Computed values

At the rev-vdW-DF2//r2SCAN+rVV10 level, the reaction O-AlMe(OiPr)* + OH → O-Al(OH)(OiPr)* + Me (ligand's substitution by a radical; following O-H* + AlMe2(OiPr) → O-AlMe(OiPr)* + CH4; the grafted Al is bonded to one O and one OH of the surface) on α-cristobalite SiO2(101) terminated by 4.9 non-geminal single silanol groups per nm² (1.63 nm² cell) (remark: not checked against measurements; an electron probably moves on adsorption; the surface has already gained unpaired spins) shows a binding energy before reaction (negative if bound) of -1.87 eV.